First-principles data

Task: estimate the transition-state theory on optB88-vdW//r2SCAN+rVV10 result for the reaction MoCl5 → MoCl4* + Cl* at a full inhibitor layer of hexanethiol (bound by HexSH → C6H13S* + ½ H2; 5.6 per nm²), less one molecule per cell, on bare TiN(100) (1.78 nm² cell, gas at 10 Pa) (remark: not checked against measurements; from a constrained structure, not a true saddle; the inhibitors move aside, over an unknown barrier; the top may be a constrained point on the way into the layer; with estimated vibrations).
Answer: base-10 logarithm of the reactive sticking coefficient, 400 °C -1.8

Q: What does transition-state theory with Eckart tunneling on ωB97M-V//ωB97X-D3(BJ) give for the gas-phase protolysis Mo(CH2CHCH2)Cp(CO)2 + HCOOH → Mo(HCOO)Cp(CO)2 + CH3CHCH2 (remark: this method missed its lab check on rates; a lower saddle may exist)?
A: The log₁₀ reaction probability per collision (100 °C, high-pressure limit) is -21.0, the log₁₀ reaction probability per collision (200 °C, high-pressure limit) is -17.7, the log₁₀ reaction probability per collision (300 °C, high-pressure limit) is -15.5 and the log₁₀ reaction probability per collision (400 °C, high-pressure limit) is -13.9.